Simulation summary

formula, symmetry, theory, lowest zone-center optical phonon frequency (negative if imaginary) [cm⁻¹]
Pt₉TiHf₂, P3̄m1, r2SCAN, 66.57
Ga₄N₃As, Pmm2, PBEsol, 85.70